First-principles data

Crystal  Case  Functional  Remark  Result
Ga on Si's site near the interface of SiO2 on the polar faces of Al0.25Ga0.75N  6.0 Å into the amorphous SiO2 from interface 1, the metal face, (0001), of Al0.25Ga0.75N against SiO2, at a site bonded to 4 O  HSE  one site in one model; includes a wider rearrangement of the stack; involves a charge at which the stack's own anions bond to each other; this method missed its lab check  effective correlation energy U (negative for negative-U behavior), charge state 0 0.39 eV
C on Si's site near the interface of SiO2 on 4H-SiC(1-100)  1.3 Å into the 4H-SiC from interface 2, at a site bonded to 3 C + 1 O  HSE  one site in one model; this method missed its lab check  effective correlation energy U (negative for negative-U behavior), charge state 0 4.33 eV; effective correlation energy U (negative for negative-U behavior), charge state -1 -0.59 eV
a Si vacancy near the interface of Si2N2O on Si(001)  3.5 Å into the Si from interface 1, at a site bonded to 4 Si  TASK  one site in one model; a nearby site is lower; a lower state of another sort isn't counted; a broken-symmetry spin state; the same calculation in HSE06 missed its lab check  effective correlation energy U (negative for negative-U behavior), charge state +1 0.40 eV; effective correlation energy U (negative for negative-U behavior), charge state 0 0.71 eV; effective correlation energy U (negative for negative-U behavior), charge state -1 0.41 eV; effective correlation energy U (negative for negative-U behavior), charge state -2 0.47 eV
S_O near the a-HfO2/monolayer MoS2 interface  1.4 Å into the amorphous HfO2 from interface 2, at a site bonded to 3 Hf  TASK  one site in one model; includes a wider rearrangement of the stack; the same calculation in HSE06 missed its lab check  effective correlation energy U (negative for negative-U behavior), charge state +1 -1.33 eV